Simulation summary

Formula	Space group	Case	Theory	Surface energy γ [J/m^2]
LaCo2	P6/mmm	(11-20) surface, 7.8 Å film	CHGNet 0.3.0 (machine-learned potential)	1.01